Computed values

Q: What does MACE-MPA-0 (machine-learned potential) give for SnCu8Si (P4/m)?
A: The polycrystalline transverse sound velocity is 2.140 km/s and the θD from elastic constants is 305.7 K.

Q: What does DFT-PBEsol give for SnAuRuTi (I-4m2)?
A: The cell volume per atom is 16 Å³/atom.

Q: What does DFT-PBEsol give for Ga4Se3S5 (P1) (+1.2% biaxial strain in the (001) plane) (remark: doubtful)?
A: The average high-frequency dielectric constant is 8.525 and the zero-frequency electronic refractive index (directional average) is 2.920.

Task: estimate the WC result for KAuC2 (P42/mmc) (+2.4% biaxial strain in the (001) plane).
Answer: elastic strain energy 18.44 meV atom⁻¹ and average in-plane stress (tensile positive) 4.826 GPa